r²SCAN+rVV10 with HSE06 band edges gives a Tb atom occupying a Pb lattice site in alpha-plumbous oxide [P4/nmm, tetragonal] (in the growth that favours it most) (remark: further charges may be stable) a formation energy (E$_{F}$ = E$_{g}$/2) of 1.62 eV.
r²SCAN+rVV10 with HSE06 band edges gives a Nd atom occupying a Sr lattice site in hexagonal Cu1 Sb1 Sr1 [P6$_{3}$/mmc, hexagonal] (in the growth that favours it most) a formation energy (E$_{F}$ = E$_{g}$/2) of 0.90 eV.